Calculated properties

Q: What does HSE06 give for Pb1 Sb4 Sn1 Zn2 (I-4, no. 82)?
A: The volume is 32 Å³ per atom.

Task: estimate the PBEsol result for Al5 Ga1 P6 (P-4m2, no. 115) (at a pressure of 3 GPa).
Answer: volume 20 Å³ per atom